{"formula": "Pb3CdS2Te2", "sg": "Pm", "xc": "PET-OMAD-S (machine-learned potential)", "compression modulus [GPa]": 46}
{"formula": "Ge5Si", "sg": "P-62m", "case": "(10-11) surface, 8.8 Å film, hydrogen-capped", "xc": "GGA-PBEsol", "IP [eV]": 4.67}
{"formula": "LiHTe", "sg": "Pmc2_1", "xc": "PBEsol+D3(BJ)", "remark": "doubtful: it includes the strain energy of another functional's geometry", "E_f [eV/atom]": -0.36}
{"formula": "FeCo5Ga4", "sg": "P4/mmm", "xc": "r²SCAN", "remark": "doubtful", "isotropic aggregate VS [km s⁻¹]": 3.184, "θD^el [K]": 467.2}
{"formula": "Ca3InN3", "sg": "Cmcm", "case": "(001) face, 7.5 Å thick", "xc": "r2SCAN+rVV10", "IP [eV]": 3.72}
{"formula": "HfTiGe4", "sg": "C2/m", "xc": "HSE", "density of states within about 0.4 eV of the Fermi energy [states/eV per atom]": 0.425}
{"formula": "MgAg2Cu", "sg": "Fm-3m", "case": "(110) face, 4.4 Å thick", "xc": "r²SCAN", "remark": "doubtful: the k-mesh, or the interpolation on it, may be too coarse", "work function φ [eV]": 4.12}
{"formula": "Ba2SnBi2", "sg": "Immm", "xc": "GGA-PBEsol", "density of states within about 0.2 eV of the Fermi energy [states/eV per atom]": 0.517, "GH [GPa]": 16.41, "Hill-averaged Young's modulus [GPa]": 42.70, "isotropic Poisson ratio (VRH)": 0.301, "polycrystalline P-wave velocity [km s⁻¹]": 2.800, "isotropic aggregate VS [km s⁻¹]": 1.495}